Computed values

In2S2Te [I41md] was studied in AM05, where its me* equals 0.24 m_e.